{"compound": "MgAgInSe3 (magnesium silver indium selenide)", "space_group": "Cm, No. 8", "system": "(010)-oriented surface, 8.5 Å film", "method": "optB88-vdW", "electron affinity [eV]": 4.35}
{"compound": "Ga2Al2NP3", "space_group": "P1, No. 1", "system": "neutral Al vacancy defect (next to 2 N), 32-atom cell, from the pure elements", "method": "vdW-DF-C09", "remark": "doubtful: it includes the strain energy of another functional's geometry", "formation energy [eV]": 4.14}